crystal & system & theory & remark & result \\
\hline
3C-silicon carbide & C-on-Si antisite defect adjacent to a C-on-Si antisite defect, 3C polytype, charge +2, Cs symmetry, local vibrational mode: the 2nd highest of 6 & HSE06 at r2SCAN's lattice & the structure may be metastable in r2SCAN; may lie within the host's longitudinal optical band & harmonic vibrational wavenumber 1049 cm⁻¹ \\
gas-phase reaction WBr5 + HCl → WBr4Cl + HBr & - & PW6B95-D3(BJ)//ωB97X-D3(BJ) & the same calculation in ωB97M-V missed its lab check on transition metals' reaction enthalpies; strong spin-orbit coupling is left out & heat of reaction ΔH at 298 K 2.1 kJ/mol \\
clean W(110) & C atom (bonded to 3 C, and to W of the surface) of intact adsorbed benzaldehyde, θ = 0.88 nm⁻² & RPBE ΔSCF on r2SCAN+rVV10 geometries & not checked against measurements & core-level C 1s binding-energy shift (relative to C bonded to 3 C in gaseous benzaldehyde, after adding the adsorbate-free surface's work function) -1.45 eV \\
perovskite SrZrO3 with 1 Sc for Zr and 1 F for O in 8 formula units & lowest arrangement found, stress-free, space group P1, pseudocubic axes a ≤ b ≤ c & PBEsol & the same calculation in r2SCAN+rVV10 missed its lab check; the cell is polar, so this may be a frozen ferroelectric's response & soft-mode frequency along the a axis 214 cm⁻¹; ω_soft (E ∥ b) 118 cm⁻¹; c-axis soft-mode frequency 210 cm⁻¹; a-axis soft-mode contribution normalized to the a-axis ionic dielectric constant 0.20; relative weight of the soft mode in the phonon part of the permittivity (E ∥ b) 0.14; relative contribution of the soft mode to the lattice dielectric constant along c 0.14 \\